First-principles data

DFT-LDA gives tetragonal Cu3Ge3O8Zn2 (P4mm) (remark: doubtful: it relaxed to a cell whose proportions differ from the given one's by over 8%) a net magnetic moment μ of 0.00 Bohr magnetons per atom.

MACE-MPA-0 (machine-learned potential) gives Mg3FeTe4 (P-4m2) a volume of 33.0 Å³ per atom.